Simulation summary

- monoclinic hafnium dioxide (No. 14), Lu$_{Hf}$-Lu$_{Hf}$, charge -1, spin 1/2, about C1 symmetry, nucleus: O with 1 Hf at 2.10 Å and 2 Lu at 2.23 to 2.30 Å, with the most spin: r2SCAN on HSE06 geometries (remark: this charge is never the stable one) C$_Q$(¹⁷O) -12.6 MHz, integrated spin magnetization in the atom's Voronoi volume 0.695 electrons